First-principles data

formula, space group, system, method, remark, result
Cu2Au8Mn, -, "(110) film, about 8 Å thick, orientation given in the ordered crystal's axes, with mercury in place of the outermost gold", hybrid DFT (HSE06), doubtful, electron spin polarization in an energy window around E_F 9.58 %
PdTa2Se6, "C2/m, monoclinic", "neutral Pd vacancy, 45-atom simulation cell, with respect to the elemental phases", r2SCAN+rVV10, -, E_f 2.2 eV